When the Mg–V antisite pair in MgO4V2 (I41/a) (charge: 0) is calculated with r2SCAN+U, the E_f (close antisite pair) is 0.75 eV.

When Fe and O on each other's sites in α-Fe2O3 (R-3c) (charge: 0) is calculated with r2SCAN+U (remark: ends as another defect, in which an exchanged atom lies far from the site that it was given), the E_f (close antisite pair) is 7.63 eV.

We ran DFT (r2SCAN) on Sn and Zr on each other's sites in Zr5Sn3 (P63/mcm) (charge: 0) (remark: ends as another defect, in which an exchanged atom lies far from the site that it was given) and found that its E_f (close antisite pair) is 3.71 eV.

When the F_O + O_F antisite pair in FO3SeY (P21/m) (charge: 0) is calculated with DFT (r2SCAN), the E_f (close antisite pair) is 2.32 eV.

We ran DFT (r2SCAN) on the Cu_Sc + Sc_Cu antisite pair in Cu5O13Sc5 (P1) (charge: 0) and found that its E_f (close antisite pair) is 1.54 eV.

We ran DFT (r2SCAN) on Gd and Sn on each other's sites in Gd2Sn2O7 (Fd-3m) (charge: 0) and found that its E_f (close antisite pair) is 3.24 eV.

When the Mo_W + W_Mo antisite pair in ordered W0.5Mo0.5S2 (Amm2) (charge: 0) is calculated with r2SCAN+rVV10, the E_f (close antisite pair) is 0.01 eV.

We ran DFT (r2SCAN) on Si and Y on each other's sites in YSi2 (P6/mmm) (charge: 0) and found that its E_f (close antisite pair) is 3.81 eV.

When the Hf_Zn + Zn_Hf antisite pair in Hf2Zn (I4/mmm) (charge: 0) is calculated with DFT (r2SCAN), the E_f (close antisite pair) is 1.91 eV.

When the La_Ni + Ni_La antisite pair in C2LaNi (Amm2) (charge: 0) is calculated with DFT (r2SCAN) (remark: ends as another defect, in which an exchanged atom lies far from the site that it was given), the E_f (close antisite pair) is 6.54 eV.

When the Cu_Zn + Zn_Cu antisite pair in wurtzite-stannite Cu2GeS4Zn (charge: 0) is calculated with DFT (r2SCAN), the E_f (close antisite pair) is 0.19 eV.

We ran DFT (r2SCAN) on the Sr_Ti + Ti_Sr antisite pair in O3SrTi (P4mm) (charge: 0) (remark: ends as another defect, in which an exchanged atom lies far from the site that it was given) and found that its E_f (close antisite pair) is 6.16 eV.

We ran DFT (r2SCAN) on the Mg_Nb + Nb_Mg antisite pair in 1:2 ordered perovskite Ba3MgNb2O9 (charge: 0) and found that its E_f (close antisite pair) is 1.58 eV.

When the Cu_Ta + Ta_Cu antisite pair in Cu3SSe3Ta (R3m) (charge: 0) is calculated with DFT (r2SCAN), the E_f (close antisite pair) is 3.34 eV.

We ran DFT (r2SCAN) on the K_Li + Li_K antisite pair in KLiWO4·H2O (Pbca) (charge: 0) (remark: ends as another defect, in which an exchanged atom lies far from the site that it was given) and found that its E_f (close antisite pair) is 1.78 eV.

When the Ge_Ti + Ti_Ge antisite pair in GeN2Ti4 (Cmcm) (charge: 0) is calculated with DFT (r2SCAN), the E_f (close antisite pair) is 5.53 eV.